At the a learned potential, Reuss's bound at 300 K, on a structure that the potential relaxed and DFT didn't level, Y2Zn17 (R-3m) shows a Reuss-averaged bulk modulus BR at room temperature (ML potential) of 79.8 GPa.

According to a learned potential, Reuss's bound at 300 K, on a structure that the potential relaxed and DFT didn't, Co2Fe2LiP12 (C2/m, No. 12) has a Reuss-averaged bulk modulus BR at room temperature (ML potential) of 146.9 GPa.

According to a learned potential, Reuss's bound at 300 K, on a structure that the potential relaxed and DFT didn't, Zr5Ir3B (P63/mcm) has a Reuss-averaged bulk modulus BR at room temperature (ML potential) of 172.2 GPa.

Measurements on ThC (Fm-3m) find a bulk modulus of 109 GPa. At the PET-OMat, Reuss's bound at 300 K (on a structure that the potential relaxed and DFT didn't) level, thorium(IV) carbide (Fm-3m, No. 225) shows a Reuss-averaged bulk modulus BR at room temperature (ML potential) of 127 GPa.

At the a learned potential, Reuss's bound at 300 K, on a structure that the potential relaxed and DFT didn't level, As2Ni2Tb (P4/nmm, No. 129) shows a Reuss-averaged bulk modulus BR at room temperature (ML potential) of 129.8 GPa.

At the a learned potential, Reuss's bound at 300 K, on a structure that the potential relaxed and DFT didn't level, BeBi3Zr5 (P63/mcm, No. 193) shows a Reuss-averaged bulk modulus BR at room temperature (ML potential) of 111.2 GPa.

At the a learned potential, Reuss's bound at 300 K, on a structure that the potential relaxed and DFT didn't level, NiSiY (Pnma, No. 62) shows a Reuss-averaged bulk modulus BR at room temperature (ML potential) of 112.4 GPa.

At the a learned potential, Reuss's bound at 300 K, on a structure that the potential relaxed and DFT didn't level, Zr5Ga3H (P63/mcm) shows a Reuss-averaged bulk modulus BR at room temperature (ML potential) of 113.4 GPa.

At the a learned potential, Reuss's bound at 300 K, on a structure that the potential relaxed and DFT didn't level, AuBeSc (Pnma, No. 62) shows a Reuss-averaged bulk modulus BR at room temperature (ML potential) of 116 GPa.

At the PET-OMat, Reuss's bound at 300 K (on a structure that the potential relaxed and DFT didn't) level, Th3SiC (Cmcm) shows a Reuss-averaged bulk modulus BR at room temperature (ML potential) of 76 GPa.

According to a learned potential, Reuss's bound at 300 K, on a structure that the potential relaxed and DFT didn't, C2CoZr (Amm2, No. 38) has a Reuss-averaged bulk modulus BR at room temperature (ML potential) of 214.7 GPa.

At the PET-OMAD, Reuss's bound at 300 K (on a structure that the potential relaxed and DFT didn't) level, CaHgSi (P-62m) shows a Reuss-averaged bulk modulus BR at room temperature (ML potential) of 49 GPa.